{"formula": "rhombohedral Cu3Mo2Cl9 (copper molybdenum chloride)", "sg": "R32, No. 155", "xc": "r2SCAN+rVV10", "maximum local magnetic moment [μ_B]": 1.68, "μ_0M_s [T]": 0.00, "FM stabilisation energy against the most favourable competing order [meV per magnetic atom]": -121}
{"formula": "PbFCl-type zirconium oxide sulfide", "xc": "hybrid DFT (HSE06)", "computed band gap [eV]": 1.60}
{"formula": "monoclinic RbMnF4 (rubidium manganese fluoride)", "sg": "P21/c, No. 14", "xc": "r2SCAN+U", "heat of formation [eV/atom]": -2.95}
{"formula": "hexagonal RbKTe (rubidium potassium telluride)", "sg": "P63/mmc, No. 194", "xc": "DFT (r2SCAN)", "magnetic moment [Bohr magnetons per atom]": 0.00}